Computed values

crystal & case & method & remark & Mo 3d5/2 core-level binding energy (CLBE, Fermi-level reference, aligned to one measured peak) [eV] & Mo 3d5/2 BE shift from the substrate signal [eV] \\
\hline
pristine Mo(110) & surface Mo atom (bonded to 10 Mo, and to C of the adsorbate; 0.1 Å above the adsorbate-free surface's top heavy atom) beside intact adsorbed CF3, surface concentration Γ = 0.89 nm⁻² & RPBE ΔSCF on r2SCAN+rVV10 geometries & its lab check passed, but had no case like this & 227.63 & -0.27 \\